Simulation summary

Crystal & Space group & Case & Functional & Result \\
\hline
L12 Mg3In & Pm-3m & (110) surface & r²SCAN & surface energy γ 0.72 J/m^2 \\
Ba2Y2O5 & C2/m & - & r²SCAN & net magnetization 0.00 μ_B/atom \\
W7TeO24 & P1 & - & r²SCAN & ρ 7.20 g/cm³; formation energy ΔE$_{cp}$ relative to the most competing phases 15 meV/atom; E$_{coh}$ per atom 6.07 eV atom⁻¹ \\
zinc titanium fluoride (ZnTiF$_{6}$) & R-3, No. 148 & (01-12) facet & r²SCAN & valence band maximum below the vacuum level 9.89 eV \\